Simulation summary

Crystal, Space group, System, Functional, Remark, Result
NbN, "P-6m2, No. 187", "Re dissolved, rich limits set by the pure elements or spontaneous vacancies, ignoring other compounds", optB86b-vdW on r2SCAN geometries, the same calculation in r2SCAN missed its lab check, "equilibrium activation energy for diffusion by the Nb vacancy mechanism, relative to its most stable site (Nb-rich limit) 6.69 eV; equilibrium activation energy Q for diffusion via Nb vacancies in the N-rich limit, measured from its lowest-energy site 4.02 eV"
NbSi2, P6222, "dissolved Mn, rich limits set by the pure elements or spontaneous vacancies, ignoring other compounds", optB86b-vdW on r2SCAN geometries, the same calculation in r2SCAN missed its lab check; this route is in doubt, "equilibrium activation energy for diffusion by the Nb vacancy mechanism, relative to its most stable site (Nb-rich limit) 8.91 eV; equilibrium activation energy Q for diffusion via Nb vacancies in the Si-rich limit, measured from its lowest-energy site 6.48 eV"
Nb4N3, "I4/mmm, No. 139", "Os dissolved, rich limits set by the pure elements or spontaneous vacancies, ignoring other compounds", PBEsol on r2SCAN geometries, the same calculation in r2SCAN missed its lab check, "equilibrium activation energy for diffusion by the Nb vacancy mechanism, relative to its most stable site (Nb-rich limit) 5.28 eV; equilibrium activation energy Q for diffusion via Nb vacancies in the N-rich limit, measured from its lowest-energy site 3.24 eV"